First-principles data

At the r2SCAN+U level, Rb₂VO₃ (space group Cmcm, orthorhombic) shows a mean spins with what they induce (V) of 1 μB.